formula  symmetry  theory  result
SrPdGa2Si  Imm2  r²SCAN  bare Drude plasma energy 4.88 eV; lowest principal unscreened plasma frequency 4.62 eV; position of the lowest plasmon resonance 13.76 eV; solar absorptance α_s (opaque) 46 %; daylight transmittance of a 10 nm film 23 %; width of the photon-energy range with hyperbolic dispersion 0.00 eV
V3P  I-4  r²SCAN  bare Drude plasma energy 1.68 eV; lowest principal unscreened plasma frequency 1.61 eV; position of the lowest plasmon resonance 21.83 eV; solar absorptance α_s (opaque) 38 %; daylight transmittance of a 10 nm film 16 %; width of the photon-energy range with hyperbolic dispersion 0.00 eV
Ti3FePd2Al3  P-62m  r²SCAN  bare Drude plasma energy 2.46 eV; lowest principal unscreened plasma frequency 1.71 eV; position of the lowest plasmon resonance 15.77 eV; solar absorptance α_s (opaque) 46 %; daylight transmittance of a 10 nm film 22 %; width of the photon-energy range with hyperbolic dispersion 0.00 eV
Ti2NbAu  P4/mmm  r²SCAN  bare Drude plasma energy 4.55 eV; lowest principal unscreened plasma frequency 3.89 eV; position of the lowest plasmon resonance 14.74 eV; localized surface plasmon resonance quality factor −ε_1/ε_2 at 633 nm 0.57; solar absorptance α_s (opaque) 34 %; daylight transmittance of a 10 nm film 21 %
CaAgAu  C2/m  r²SCAN  bare Drude plasma energy 5.08 eV; lowest principal unscreened plasma frequency 4.37 eV; position of the lowest plasmon resonance 8.44 eV; localized surface plasmon resonance quality factor −ε_1/ε_2 at 633 nm 0.38; solar absorptance α_s (opaque) 35 %; daylight transmittance of a 10 nm film 30 %
BiAlAsO6  P-31c  r²SCAN  bare Drude plasma energy 2.86 eV; lowest principal unscreened plasma frequency 2.53 eV; position of the lowest plasmon resonance 21.98 eV; interband absorption edge 1.16 eV; solar absorptance α_s (opaque) 73 %; daylight transmittance of a 10 nm film 72 %
LaNi2Al  Pmma  r²SCAN  bare Drude plasma energy 3.72 eV; lowest principal unscreened plasma frequency 3.42 eV; position of the lowest plasmon resonance 12.43 eV; localized surface plasmon resonance quality factor −ε_1/ε_2 at 633 nm 0.18; solar absorptance α_s (opaque) 39 %; daylight transmittance of a 10 nm film 28 %
Cr3Se4  P-3m1  r2SCAN+rVV10  bare Drude plasma energy 1.50 eV; lowest principal unscreened plasma frequency 1.04 eV; position of the lowest plasmon resonance 19.74 eV; solar absorptance α_s (opaque) 62 %; daylight transmittance of a 10 nm film 51 %; width of the photon-energy range with hyperbolic dispersion 0.00 eV
VNi5In  P4/mmm  r²SCAN  bare Drude plasma energy 2.15 eV; lowest principal unscreened plasma frequency 1.93 eV; position of the lowest plasmon resonance 11.25 eV; localized surface plasmon resonance quality factor −ε_1/ε_2 at 633 nm 0.20; solar absorptance α_s (opaque) 32 %; daylight transmittance of a 10 nm film 12 %
La4Pd3Ge  Pmm2  r²SCAN  bare Drude plasma energy 3.05 eV; lowest principal unscreened plasma frequency 1.58 eV; position of the lowest plasmon resonance 11.16 eV; localized surface plasmon resonance quality factor −ε_1/ε_2 at 633 nm 0.11; solar absorptance α_s (opaque) 46 %; daylight transmittance of a 10 nm film 31 %
YNi4Sn  Cmmm  r²SCAN  bare Drude plasma energy 4.39 eV; lowest principal unscreened plasma frequency 4.05 eV; position of the lowest plasmon resonance 14.76 eV; localized surface plasmon resonance quality factor −ε_1/ε_2 at 633 nm 0.55; solar absorptance α_s (opaque) 35 %; daylight transmittance of a 10 nm film 30 %
SrLa2Rh9  R-3m  r²SCAN  bare Drude plasma energy 3.52 eV; lowest principal unscreened plasma frequency 2.84 eV; position of the lowest plasmon resonance 10.11 eV; localized surface plasmon resonance quality factor −ε_1/ε_2 at 633 nm 0.35; solar absorptance α_s (opaque) 35 %; daylight transmittance of a 10 nm film 19 %
C14 Laves phase Li2Ca  P63/mmc  r²SCAN  bare Drude plasma energy 4.97 eV; lowest principal unscreened plasma frequency 4.34 eV; position of the lowest plasmon resonance 7.64 eV; localized surface plasmon resonance quality factor −ε_1/ε_2 at 633 nm 6.2; solar absorptance α_s (opaque) 10 %; daylight transmittance of a 10 nm film 73 %
La4ZnSe3  I4/mmm  r2SCAN+rVV10  bare Drude plasma energy 2.22 eV; lowest principal unscreened plasma frequency 2.07 eV; position of the lowest plasmon resonance 11.52 eV; localized surface plasmon resonance quality factor −ε_1/ε_2 at 633 nm 0.27; solar absorptance α_s (opaque) 54 %; daylight transmittance of a 10 nm film 56 %
SrCa2LaCu  P4/mmm  r²SCAN  bare Drude plasma energy 2.73 eV; lowest principal unscreened plasma frequency 2.47 eV; position of the lowest plasmon resonance 9.25 eV; localized surface plasmon resonance quality factor −ε_1/ε_2 at 633 nm 0.82; solar absorptance α_s (opaque) 37 %; daylight transmittance of a 10 nm film 45 %
ZrNi9Zn2  P4/mmm  r²SCAN  bare Drude plasma energy 3.45 eV; lowest principal unscreened plasma frequency 2.47 eV; position of the lowest plasmon resonance 13.57 eV; localized surface plasmon resonance quality factor −ε_1/ε_2 at 633 nm 0.50; solar absorptance α_s (opaque) 36 %; daylight transmittance of a 10 nm film 21 %
Zr2CP  R-3m  r²SCAN  bare Drude plasma energy 5.01 eV; lowest principal unscreened plasma frequency 3.53 eV; position of the lowest plasmon resonance 19.40 eV; solar absorptance α_s (opaque) 52 %; daylight transmittance of a 10 nm film 29 %; width of the photon-energy range with hyperbolic dispersion 0.25 eV
BaMg5Si2  Immm  r²SCAN  bare Drude plasma energy 1.90 eV; lowest principal unscreened plasma frequency 1.65 eV; position of the lowest plasmon resonance 11.43 eV; solar absorptance α_s (opaque) 47 %; daylight transmittance of a 10 nm film 17 %; width of the photon-energy range with hyperbolic dispersion 0.00 eV
Ba2ScZn3Sn4  P-4m2  r²SCAN  bare Drude plasma energy 3.80 eV; lowest principal unscreened plasma frequency 1.26 eV; position of the lowest plasmon resonance 11.38 eV; solar absorptance α_s (opaque) 46 %; daylight transmittance of a 10 nm film 23 %; width of the photon-energy range with hyperbolic dispersion 0.36 eV
LaScIn  P4/nmm  r²SCAN  bare Drude plasma energy 1.77 eV; lowest principal unscreened plasma frequency 1.72 eV; position of the lowest plasmon resonance 11.89 eV; localized surface plasmon resonance quality factor −ε_1/ε_2 at 633 nm 0.12; solar absorptance α_s (opaque) 47 %; daylight transmittance of a 10 nm film 31 %
Ti2CrGe2  P4/mbm  r²SCAN  bare Drude plasma energy 2.81 eV; lowest principal unscreened plasma frequency 2.49 eV; position of the lowest plasmon resonance 18.60 eV; solar absorptance α_s (opaque) 48 %; daylight transmittance of a 10 nm film 20 %; width of the photon-energy range with hyperbolic dispersion 0.00 eV
BaFe2C2  I4/mmm  r²SCAN  bare Drude plasma energy 2.06 eV; lowest principal unscreened plasma frequency 1.70 eV; position of the lowest plasmon resonance 11.57 eV; localized surface plasmon resonance quality factor −ε_1/ε_2 at 633 nm 0.22; solar absorptance α_s (opaque) 54 %; daylight transmittance of a 10 nm film 41 %
Y2Rh5GeB2  P4/mbm  r²SCAN  bare Drude plasma energy 3.00 eV; lowest principal unscreened plasma frequency 1.57 eV; position of the lowest plasmon resonance 13.00 eV; solar absorptance α_s (opaque) 47 %; daylight transmittance of a 10 nm film 25 %; width of the photon-energy range with hyperbolic dispersion 0.00 eV
La2NiRu  P21/m  r²SCAN  bare Drude plasma energy 2.44 eV; lowest principal unscreened plasma frequency 1.74 eV; position of the lowest plasmon resonance 10.88 eV; localized surface plasmon resonance quality factor −ε_1/ε_2 at 633 nm 0.12; solar absorptance α_s (opaque) 39 %; daylight transmittance of a 10 nm film 17 %
Ca2NiCuN  P4/mmm  r²SCAN  bare Drude plasma energy 3.23 eV; lowest principal unscreened plasma frequency 2.59 eV; position of the lowest plasmon resonance 6.49 eV; solar absorptance α_s (opaque) 49 %; daylight transmittance of a 10 nm film 34 %; width of the photon-energy range with hyperbolic dispersion 0.00 eV
TiCr2Mn3  P4/mmm  r²SCAN  bare Drude plasma energy 5.01 eV; lowest principal unscreened plasma frequency 4.49 eV; position of the lowest plasmon resonance 15.83 eV; solar absorptance α_s (opaque) 47 %; daylight transmittance of a 10 nm film 35 %; width of the photon-energy range with hyperbolic dispersion 0.00 eV
Ag6Au5Sb  C2/m  r²SCAN  bare Drude plasma energy 6.01 eV; lowest principal unscreened plasma frequency 5.96 eV; localized surface plasmon resonance quality factor −ε_1/ε_2 at 633 nm 1.5; solar absorptance α_s (opaque) 23 %; daylight transmittance of a 10 nm film 34 %; width of the photon-energy range with hyperbolic dispersion 0.00 eV
Zn5Ga  P4/mmm  r²SCAN  bare Drude plasma energy 10.37 eV; lowest principal unscreened plasma frequency 9.35 eV; position of the lowest plasmon resonance 12.67 eV; localized surface plasmon resonance quality factor −ε_1/ε_2 at 633 nm 2.1; solar absorptance α_s (opaque) 10 %; daylight transmittance of a 10 nm film 15 %
La2Pd6Sb  C2/m  r²SCAN  bare Drude plasma energy 2.89 eV; lowest principal unscreened plasma frequency 2.57 eV; position of the lowest plasmon resonance 10.39 eV; solar absorptance α_s (opaque) 47 %; daylight transmittance of a 10 nm film 30 %; width of the photon-energy range with hyperbolic dispersion 0.00 eV
Ni2CuAl  P4/mmm  r²SCAN  bare Drude plasma energy 4.09 eV; lowest principal unscreened plasma frequency 3.54 eV; localized surface plasmon resonance quality factor −ε_1/ε_2 at 633 nm 0.50; solar absorptance α_s (opaque) 36 %; daylight transmittance of a 10 nm film 27 %; mean imaginary dielectric constant ε₂ due to interband transitions at wavelengths of 800 to 2500 nm 51
Sc3Ni7B2  R-3m  r²SCAN  bare Drude plasma energy 3.31 eV; lowest principal unscreened plasma frequency 3.04 eV; position of the lowest plasmon resonance 9.87 eV; localized surface plasmon resonance quality factor −ε_1/ε_2 at 633 nm 0.17; solar absorptance α_s (opaque) 40 %; daylight transmittance of a 10 nm film 24 %
C14 WBe2  -  r²SCAN  bare Drude plasma energy 3.46 eV; lowest principal unscreened plasma frequency 3.07 eV; position of the lowest plasmon resonance 23.31 eV; solar absorptance α_s (opaque) 42 %; daylight transmittance of a 10 nm film 17 %; width of the photon-energy range with hyperbolic dispersion 0.00 eV